Calculated properties

Calculations on the aqueous cleavage of the Si-Si bond of Si(SiH3)2F-SiH3 (a cluster model of silicon) by HF2⁻ with NH4⁺ (3 further explicit waters, etchant at 1 mol/L, its parts already together, associative path) with PBE0-D3(BJ)/SMD//B3LYP-D4 (remark: this method missed its lab check) yield an activation free energy at 25 °C (largest rise from the reactants or any earlier minimum) of 94.1 kJ/mol and a per-bond log10 TST rate (rate in s⁻¹) for 1 M preassociated etchant at T = 25 °C of -3.7.